DFT results

Formula	Space group	System	experimental value	Method	Remark	Result
triclinic SrCu7Mn4AlGe3Se16	P1, No. 1	-	-	HSE06	-	net spin moment 0.00 μ_B/atom
MgHgO2	R-3m	-	-	r2SCAN+rVV10	-	shear modulus of elasticity 27 GPa; E 75 GPa
tetragonal MnRhSb	P4/nmm, No. 129	-	MnRhSb (C1_b half-Heusler, F-43m): saturation moment per atom 1.21 μB	r2SCAN	the magnetic order is undecided	net spin moment 0.00 μ_B/atom
rhombohedral RbTaO3	R3m, No. 160	start: r²SCAN	-	GW (G₀W₀@r2SCAN)	-	theoretical E_gap 4.24 eV
triclinic Cu15ZnB16PSe31	P1, No. 1	-	-	r2SCANh	-	net spin moment 0.00 μ_B/atom
tetragonal Rh2PdGa4	P4/mmm, No. 123	(112) slab	-	r2SCAN+rVV10	-	E_surf 1.31 J/m2
tetragonal FeCo2Ni2	I4/mmm, No. 139	-	-	r2SCAN	-	shear modulus of elasticity 102 GPa; E 262 GPa
monoclinic RbMoS2	P2_1/m, No. 11	-	-	HSE06	-	theoretical smallest direct band-gap energy E_g,dir 1.44 eV; theoretical E_g (with SOC) 1.40 eV
tetragonal CaAg2GeS4	I-42m, No. 121	-	-	r2SCAN	-	B_0 52 GPa
trigonal Tl2Te	P-3m1, No. 164	-	Tl2Te (C2/c): formation enthalpy -80.3 kJ/mol (298 K)	r2SCAN+rVV10	-	formation energy from the elements -0.32 eV/atom
triclinic NiFeHfTi2Mo18S41	P1, No. 1	-	-	r2SCAN	-	formation energy from the elements -0.96 eV/atom
monoclinic Li2HfO3	C2/c, No. 15	-	-	r2SCAN	-	shear modulus of elasticity 69 GPa; E 173 GPa
hexagonal CsNd3Te4	P6_3/mmc, No. 194	-	-	r2SCAN+rVV10	-	formation energy from the elements -1.69 eV/atom
cubic Zr3Pd3Sb4	I-43d, No. 220	-	-	r2SCAN	-	shear modulus of elasticity 49 GPa; E 129 GPa
Ac2MgSiN4	P21/m	(10-1) surface	-	r2SCAN+rVV10	-	ionization energy (IE) calculated with a semilocal XC functional 2.77 eV; electron affinity χ from a semilocal functional 1.17 eV
tetragonal Cu2CdSnS4	I-4, No. 82	(102) slab	-	r2SCAN+rVV10	may be polar	E_surf 0.68 J/m2
cubic Ni21B6Sb2	Fm-3m, No. 225	-	-	r2SCAN	-	density 8.86 g/cm3; signed distance to the hull of all other phases (positive above) -7 meV/atom; cohesion energy 5.07 eV/atom; total DOS at the Fermi energy 0.61 per eV per atom
Ba23Sr6CuO30	P1	-	-	PBE0	-	density 5.81 g/cm3; signed distance to the hull of all other phases (positive above) 43 meV/atom
orthorhombic TiSb2	Pnnm, No. 58	(051) slab	-	r2SCAN+rVV10	-	E_surf 0.93 J/m2
monoclinic TiNbTe4	C2/m, No. 12	-	-	r2SCAN+D4	-	shear modulus of elasticity 19 GPa; E 47 GPa
tetragonal Ti4CuAu3	P4mm, No. 99	neutral Cu vacancy defect, copper chemical potential at its upper limit	-	r2SCAN	-	E_f 1.25 eV
hexagonal Hf2Mo3C5	P6_3/mmc, No. 194	-	-	r2SCAN	-	formation energy from the elements -0.47 eV/atom
monoclinic Sc6SiS5	C2/m, No. 12	(131) slab	-	the study of adsorption in BEEF-vdW (on RPBE's structures)	-	standard deviation of the oxygen adsorption energy over the BEEF-vdW ensemble 0.30 eV
La4ZnO4TeSe2	I-4m2	As on Se's site	-	r2SCAN, against HSE06's band edges	-	depth of the impurity acceptor level above the top of the valence band 0.77 eV; deepest defect energy level (above the VBM or below the CBM, whichever is closer) 0.77 eV
triclinic CuGaCOCl4	P-1, No. 2	-	-	HSE06	-	theoretical E_gap 5.11 eV
monoclinic Sc8WN10	C2/m, No. 12	-	-	LDA	-	B_0 220 GPa
monoclinic ordered Rb0.5KNa0.5Mg3SnO6	C2/m, No. 12	-	-	r2SCAN	-	net spin moment 0.00 μ_B/atom
trigonal Tb4Zr2N5	P3m1, No. 156	(01-12) slab	-	r2SCAN	-	E_surf 1.53 J/m2
monoclinic ordered In0.25Ga0.75Te	Pm, No. 6	-	-	HSE06	-	theoretical E_gap 1.64 eV
orthorhombic La2AcBC2N	Cmcm, No. 63	-	-	r2SCAN	-	net spin moment 0.00 μ_B/atom
In2Ga2V2O11	P321	-	-	r2SCAN+rVV10	-	B_0 72 GPa
tetragonal La3Ti2N6	I4/mmm, No. 139	-	-	r2SCAN	with most of the surface rearranged	surface energy weighted by Wulff facet area fractions 1.10 J/m2; fractional area of the dominant set of symmetry-equivalent faces on the Wulff polyhedron 47 %; Wulff shape flatness 1; elongation of the Wulff shape 1.05; ECS sphericity 0.94; 5 nm particle formation energy -1.504 eV/atom